DFT results

Within DFT (r2SCAN), Ru5Sc6Si in Cmmm, No. 65 is found to have a ρλ along the worst axis of 17.1 ×10⁻¹⁶ Ω m².
Within DFT (r2SCAN), InPd6Ca5 in Immm, No. 71 is found to have a ρλ along the worst axis of 21.2 ×10⁻¹⁶ Ω m².
ScNi3CuB in P6/mmm was studied in DFT (r2SCAN), where its ρλ along the worst axis equals 14.9 ×10⁻¹⁶ Ω m².
AgZr6Te2 in P-62m, No. 189 was studied in DFT (r2SCAN), where its ρλ along the worst axis equals 89.5 ×10⁻¹⁶ Ω m².
SnAu6Ba2Si in R-3m, No. 166 was studied in DFT (r2SCAN), where its ρλ along the worst axis equals 21.6 ×10⁻¹⁶ Ω m².
Within DFT (r2SCAN), SnGa3Sr4 in Pmm2, No. 25 is found to have a ρλ along the worst axis of 110 ×10⁻¹⁶ Ω m² and a degree of transport spin polarisation of -14 %.
TaRhIr2 in P4/mmm was studied in DFT (r2SCAN), where its ρλ along the worst axis equals 13.2 ×10⁻¹⁶ Ω m².
Within DFT (r2SCAN), Pt3CaSi in I4mm, No. 107 is found to have a ρλ along the worst axis of 35.9 ×10⁻¹⁶ Ω m².
Ni12La2Si7 in P-6, No. 174 was studied in DFT (r2SCAN), where its ρλ along the worst axis equals 63.9 ×10⁻¹⁶ Ω m².
Within r2SCAN+rVV10, Sn2CaSb2 in R-3m, No. 166 is found to have a ρλ along the worst axis of 288 ×10⁻¹⁶ Ω m².
In2Ca5Si2 in Cmce, No. 64 was studied in DFT (r2SCAN), where its ρλ along the worst axis equals 64.2 ×10⁻¹⁶ Ω m².
Within DFT (r2SCAN), Fe3InGe2 in P6/mmm is found to have a ρλ along the worst axis of 36.1 ×10⁻¹⁶ Ω m².